First-principles data

LAK on r2SCAN geometries gives an O atom (bonded to 1 In and 2 Ga at 1.80 to 2.17 Å) in amorphous In-Ga mixed oxide with a molar In-to-Ga ratio of 1:5 (defect-free, quenched sample 4) (remark: such values missed their lab check; a learned potential made the glass) a ¹⁷O quadrupolar coupling constant C_Q of -4.37 MHz.

TASK predicts that the oxygen vacancy with an added hydrogen atom near the interface of amorphous SiO<sub>2</sub> deposited on monolayer MoS<sub>2</sub> (1.8 Å into the amorphous SiO2 from interface 1) (remark: one site in one model; shallow levels aren't counted; includes a wider rearrangement of the stack) has a lowest-energy charge state when the Fermi level lies at the monolayer MoS<sub>2</sub> valence-band edge of 1 e and an equilibrium charge state (E<sub>F</sub> at the 1L-MoS<sub>2</sub> CBM) of 0.00 e.

LAK on r2SCAN geometries predicts that a Zn atom (bonded to 4 O at 1.93 to 2.12 Å) in amorphous In-Zn mixed oxide with a molar In-to-Zn ratio of 1:5 (defect-free, quenched sample 4) (remark: such values missed their lab check; a learned potential made the glass) has a nuclear quadrupole coupling constant C_Q of ⁶⁷Zn of 21.9 MHz.

r2SCAN+rVV10 gives the band of the antisymmetric deformation of CH3 bonded to N (mixed with the umbrella of CH3 bonded to N; 12 modes per cell) at the reacting site after the step C-H* + Hf(NMe2)4 → C-Hf(NMe2)3* + HNMe2 on diamond(111) with each topmost C atom bonded to one H atom (0.9 nm² cell) (remark: the product may have lower forms) a harmonic vibrational frequency (intensity-weighted average) of 1473 cm^-1 and a ν̃_harm with H replaced by ²H of 1061 cm^-1.

HSE06 predicts that Ru on Ga's site in wurtzite GaN (P63mc) (charge +2, spin 1/2, about Cs symmetry, nucleus: Ga with 4 N at 1.93 to 2.03 Å, 3.26 Å from the atom with the most spin) (remark: the isotropic part lacks core polarization) has a Fermi contact term for ⁶⁹Ga of 9.60 MHz and a b(⁶⁹Ga) (axial hf term, A∥ = a + 2b) of 6.30 MHz.

r2SCAN+rVV10//rev-vdW-DF2 predicts that the reaction HfH(cyclo[CCHCHCHCH])Cp(NH)Cl* → HfH(cyclo[CCHCHCHCH])CpCl* + NH* on Hf/N-terminated HfN(100) (remark: the same calculation in rev-vdW-DF2 missed its lab check; the barrier may be too low, as DFT didn't follow the whole path) has an activation barrier relative to the adsorbed reactant of 2.18 eV.

HISS gives an O vacancy close to an interface in the HfO<sub>2</sub>:Al/SiO<sub>2</sub>/Si(001) stack (0.8 Å into the amorphous SiO2 from interface 2, the first interface of SiO2 with HfO2, total charge 0, reaction: Si-Si + H2 → Si-H + H-Si) (remark: one path at one site in one model; an end point may not be fully relaxed; may include a change elsewhere in the stack; the path dips below its end; not checked against measurements) a final-state energy relative to the isolated neutral site and gas-phase H<sub>2</sub> of -0.15 eV.

r2SCAN gives a Ga atom (bonded to 5 O; 4.00 Å from the defect) at an O vacancy (charge 0; the missing O was bonded to 1 In and 2 Ga; nearest metals In at 1.3 Å, Ga at 1.6 Å, In at 3.5 Å, Ga at 3.5 Å and Ga at 3.5 Å) in amorphous In-Ga mixed oxide with a molar In-to-Ga ratio of 1:1 (remark: such values missed their lab check; a learned potential made the glass; includes a lasting rearrangement of the glass) a ⁷¹Ga quadrupolar coupling constant C_Q of -14.9 MHz and a η (EFG) of 0.85.

r2SCAN predicts that a free-standing (101) slab, 1.17 nm thick, of ditantalum silicide (I4/mcm, No. 140) (18 atomic layers, both faces Ta-terminated and cut 0.34 Å above the next Si layer) has a relaxed interlayer distance between layers 1 and 2 from the top (negative because their order is reversed) of -0.084 Å, a relaxed d_2,3 (top layer = 1) of 0.607 Å and a relaxed d_3,4 (top layer = 1) of 1.142 Å.

PBEsol gives the band of the rock of CH3 bonded to N (the 2nd highest in wavenumber of 3 such; 3 modes per cell) at the reacting site after the step Ge-O-H* + Hf(NMe2)4 → Ge-O-Hf(NMe2)3* + HNMe2 (earlier: GeCl4 binds at O-H and loses Cl as HCl, then H2O replaces the grafted group's Cl with OH, releasing HCl (three times)) on alpha-cristobalite SiO<sub>2</sub> (101) surface carrying 4.9 × 10¹⁴ single silanols/cm² (1.6 nm² cell) (remark: such values missed their lab check in r2SCAN+rVV10; the product may have lower forms) a harmonic vibrational frequency (intensity-weighted average) of 1104 cm^-1.

HSE06//r2SCAN+rVV10 predicts that initially bare hexagonal La2O3(0001), after replacing 1.7 O per nm² by 2 Cl each (1.20 nm² cell) has an E<sub>HOMO</sub> of the slab's top half (vs. vacuum level) of -7.37 eV and a lowest empty level of the top half of the slab, measured from vacuum of -2.31 eV.

PBE0-D3(BJ) on r2SCAN+rVV10 geometries predicts that the reaction Ge-S + HCl → Ge-Cl + H-S of one molecule with one Ge-S bond in GeS<sub>2</sub> in the amorphous state (mean over 3 typical bonds) (remark: the same calculation in r2SCAN+rVV10 missed its lab check on reaction energies; a learned potential made the glass) has a product-state energy with the free molecule plus empty glass as the zero of energy (negative = more stable) of 0.04 eV.

r2SCAN gives indium replacing platinum in platinum dialuminide (Fm-3m, No. 225) (remark: not checked against measurements) a heat of solution of indium (references: bulk In and bulk Pt) of 3.23 eV.

r2SCAN predicts that fluorine replacing oxygen in bixbyite yttrium oxide (net spin 0 μB at charge +1 and 1 μB at charge 0) (remark: such values missed their lab check) has an E(q = +1, R<sub>eq</sub> of q = 0) − E(q = +1, R<sub>eq</sub> of q = +1) of 1.32 eV, a Huang–Rhys factor in charge state +1, starting from the geometry of charge state 0 of 36, an energy of the effective phonon mode at charge +1, 1D configuration coordinate for the +1/0 transition of 32 meV and an energy of the effective phonon mode at charge 0, 1D configuration coordinate for the +1/0 transition of 32 meV.

rev-vdW-DF2 predicts that the reaction Al(CH3)3* → Al(CH3)2* + CH3* on Al-terminated RuAl(100) precovered with 1.9 chd per nm² (1.61 nm² cell, chd: 1,3-cyclohexadiene) (remark: this method missed its lab check on clean surfaces' barriers; the clean surface's cell may differ in width) has a TS energy shift, covered minus clean surface, gas-referenced of -0.12 eV.

ωB97M-V with measured sublimation enthalpies predicts that the reaction Ir(hfac)(CO)2(g) + 9/2 H2(g) + 3/2 O2(g) → Ir(s) + CF3CHO(g) + CO2(g) + 3 CO(g) + CH4(g) + H2O(g) + 3 HF(g) (hfac: hexafluoroacetylacetonate) (remark: this method missed its lab check) has a heat of reaction at 298 K (ΔH) of -7.66 eV.

PBEsol on HSE06 geometries predicts that carbon replacing oxygen adjacent to sulfur replacing oxygen in monoclinic hafnium oxide (P2<sub>1</sub>/c, No. 14) (charge +1, spin 1/2, on the O site with 3 Hf at a mean 2.08 Å and the O site with 3 Hf at a mean 2.08 Å, about C1 symmetry, nucleus: Hf with 6 O at 2.04 to 2.23 Å and 1 C at 2.37 Å, 2.37 Å from the atom with the most spin) (remark: the isotropic part lacks core polarization) has a ¹⁷⁷Hf Fermi contact hyperfine interaction of 58.6 MHz and a dipolar ¹⁷⁷Hf hyperfine coupling constant T (A∥ = a<sub>iso</sub> + 2T) of 7.14 MHz.

r2SCAN on r2SCAN+rVV10 geometries gives one He atom in amorphous In2O3 (at one cell's bottleneck, in a ring of 5 In and 5 O atoms, centred 1.41 Å from the nearest atom of the undisturbed glass, closest contact He to O 2.04 Å) (remark: not checked against measurements; a learned potential made the glass; bonds of the glass change) a percolation barrier for permeation through the glass, measured from the free gas of 1.82 eV and an E<sub>a</sub> for diffusion (highest transition state on the easiest route through the glass vs. the most stable site) of 1.30 eV.

r2SCAN+rVV10 gives the removal of one surface atom as ZrF(g) on F-covered ZrN(100) at a coverage of 19.1 F atoms/nm², starting from the clean surface (0.84 nm² cell) (remark: not checked against measurements; a rebuilt layer, which a real surface needn't reach; an upper bound; the slab may be too thin) an energy required for removal at the least strongly held site found, any ligands being taken from the surface of 9.92 eV.

r2SCAN gives an As vacancy with added H near the interface of Al2O3 on cation-terminated In0.5Ga0.5As(001) (4.9 Å into the In0.5Ga0.5As from interface 1, the upper cation-terminated (001) face of In0.5Ga0.5As against Al2O3) (remark: one site in one model; includes a wider rearrangement of the stack; not checked against measurements) a H binding energy (positive if bound) relative to interstitial H 7.3 Å into In<sub>0.5</sub>Ga<sub>0.5</sub>As, Fermi level at the In<sub>0.5</sub>Ga<sub>0.5</sub>As VBM of 0.93 eV, an E<sub>b</sub> (positive = bound) vs. H_i at 7.3 Å depth in In<sub>0.5</sub>Ga<sub>0.5</sub>As, E<sub>F</sub> = (E<sub>V</sub> + E<sub>C</sub>)/2 of In<sub>0.5</sub>Ga<sub>0.5</sub>As of 1.08 eV and a ΔE<sub>b</sub> (positive if bound) with respect to H_i 7.3 Å deep in the In<sub>0.5</sub>Ga<sub>0.5</sub>As, E<sub>F</sub> = E<sub>CBM</sub>(In<sub>0.5</sub>Ga<sub>0.5</sub>As) of 1.27 eV.

RPBE//rev-vdW-DF2 predicts that the reaction Ru(EtCp)2* + O* → Ru(EtCp)* + cyclo[C(CH2CH3)(O)CHCHCHCH]* on Ru(0001) precovered with 7.5 O per nm² (1.59 nm² cell) (remark: the path may rise further; only an estimate, as no saddle converged) has an activation energy relative to the separately adsorbed reactants of 1.91 eV.

r2SCAN gives polar orthorhombic (Pca21) HfO2 with Ca on 6.25% of the cation sites and compensating vacancies on 3.12% of the O sites ((001) film at -2% biaxial strain, one quasi-random Hf30Ca2O62 cell, lowest unconstrained path found for polarization reversal in 32 formula units) (remark: not checked against measurements; the path passes a structure below both polar states) a polarisation switching barrier of 27.4 meV per formula unit.

r2SCAN+rVV10 with HSE06 band edges gives potassium replacing molybdenum in 2H-molybdenum diselenide a trap level E<sub>t</sub> − E<sub>v</sub> (−1/−2) of 0.87 eV and a trap depth E<sub>c</sub> − E<sub>t</sub> (−1/−2) of 0.53 eV.

r2SCAN gives I_S-doped wurtzite CdS (P63mc, 2.78% of S sites, 5.5×10²⁰ cm⁻³) (periodic array of neutral dopants, at the undoped r2SCAN+rVV10 lattice, no spin-orbit coupling) (remark: the same calculation in HSE06 missed its lab check) an increase in the optical gap ΔE<sub>g</sub>,opt (undoped host, rigid bands, equal electron density) of 1.090 eV, an optical mass for the same number of electrons added to the frozen bands of the undoped host of 0.375 m0 and a bare plasma frequency ω<sub>p</sub> of the pristine host under rigid-band n-type doping to the same carrier density of 1.43 eV.

r2SCAN with half a core hole predicts that an O atom (neighbours Zn at 1.82 Å (which has 3 O), Zn at 1.86 Å (4 O), Zn at 1.97 Å (4 O); 3.28 Å from the defect) at an O vacancy (charge 0; the missing O was bonded to 2 Ga and 2 Zn; nearest metals Ga at 1.4 Å, Ga at 1.6 Å, Zn at 2.3 Å, Zn at 2.8 Å and Zn at 2.9 Å) in amorphous Ga-Zn oxide (Ga:Zn = 1:1) (1 eV broadening, energy scale calibrated to ZnO's measured peak) (remark: not checked against measurements; a learned potential made the glass) has an O K-edge XAS peak cross-section (1st of 3 peaks) of 1.00 Mb, an O K-edge absorption cross section at the 2nd of 3 peaks of 0.49 Mb and an O K-edge XANES peak cross-section (peak 3 of 3) of 0.57 Mb.

DD-PBE0 on HSE06 geometries predicts that aluminum replacing hafnium adjacent to hydrogen in an interstitial position in ordered Hf<sub>0.5</sub>Zr<sub>0.5</sub>O<sub>2</sub> (Pc, No. 7) (polar orthorhombic phase, Hf and Zr in alternate (001) planes, charge -1, spin 1/2, about C1 symmetry, nucleus: Zr with 7 O at 2.04 to 2.31 Å, 3.55 Å from the atom with the most spin) (remark: this charge is never the stable one) has a Voronoi spin population of the atom of 0.006 electrons.

r2SCAN ΔSCF on r2SCAN+rVV10 geometries gives a Si atom (in C2H6ClSi; bonded to 2 C and Cl, and to O of the surface) of reacted SiMe2Cl2 (split into C2H6ClSi (on O and Zr) and Cl (on Zr)) on clean m-ZrO<sub>2</sub>(-111) (coverage 0.75 per nm²) (remark: its lab check passed, but had no case like this; other products may be lower) a Si 2p3/2 BE (vs. E<sub>vac</sub> of the adsorbate-free surface, one-point calibration to experiment) of 106.99 eV.

ωB97X-D3(BJ) predicts that an intermediate complex in the gas-phase protolytic reaction between PtF<sub>6</sub> and CH<sub>3</sub>OH forming Pt(CH<sub>3</sub>O)F<sub>5</sub> and HF (triplet, whose only reacting bonds are the old Pt-F and the new H-F) has an entropy minus the summed entropies of the isolated reactants, all at 1 bar and 298 K of -78.7 J/(mol K), a sum of Hirshfeld charges on the atoms of the first reactant of -0.23 e and a net spin population on the first reactant fragment of 1.00.

rev-vdW-DF2//r2SCAN+rVV10 predicts that the reaction OH* → O* + H* (ligand's decomposition on a metal; following H2O → OH* + H) on Cu(111) surface, no adsorbates or surface termination groups (0.88 nm² cell) (remark: not checked against measurements) has a reaction energy (negative = exothermic) of 0.69 eV and a reaction energy for forming the product at the most favourable site found of 0.61 eV.

HSE06+D3(BJ)//r2SCAN+rVV10 gives a 2-atom Pd cluster on the β-Si<sub>3</sub>N<sub>4</sub>(10-10) surface with NH<sub>2</sub> and NH groups at 4.5 and 4.5 per nm², respectively (unreacted with the surface) (remark: the same calculation in r2SCAN+rVV10 missed its lab check) an energy of the non-flat (heaped or upright) geometry referenced to the flat-lying geometry of 0.40 eV.

PBEsol on HSE06 geometries predicts that titanium replacing hafnium in hafnium silicate (I4<sub>1</sub>/amd, No. 141) (charge +1, spin 1/2, about C1 symmetry, nucleus: Si with 4 O at 1.61 to 1.67 Å, 1.67 Å from the atom with the most spin) (remark: the isotropic part lacks core polarization) has a ²⁹Si isotropic hyperfine coupling constant of 16.9 MHz and an axial component b of the ²⁹Si hyperfine tensor (A∥ = a + 2b) of -0.56 MHz.

r2SCAN+rVV10 predicts that the etch step (*Si)2(*SiH)SiF + HF(g) + H2O(g) → (*Si)(*SiH)SiF2 + *SiH + H2O(g) (HF breaking the Si-Si back bond, with H2O as the proton's relay; doped with P; P in place of a subsurface Si, two bonds from the site) on hydrogen-passivated Si(100)-2×1 surface with one hydrogen atom on each dimer atom (1.18 nm² cell) (remark: not checked against measurements; a state is metallic, and so sensitive to the k-mesh; for very heavy doping, and the dopant's effect is uncertain by about 0.1 eV) has an E<sub>rxn</sub> (non-interacting products minus non-interacting reactants) of -0.31 eV and an E(adsorbed products) − E(separated reactants) of -0.73 eV.